First-principles data

In3PAsSb (space group P3m1) by PET-OMat-S (machine-learned potential) -> formation energy -0.2 eV/atom